Task: estimate the SCAN result for TaLi<sub>2</sub>NaSSe<sub>3</sub> in Cm, #8 (remark: doubtful: it includes the strain energy of another functional's geometry).
Answer: formation energy referenced to the R3m phases of Li<sub>3</sub>TaSSe<sub>3</sub> and Na<sub>3</sub>TaSSe<sub>3</sub> -3.002 meV atom⁻¹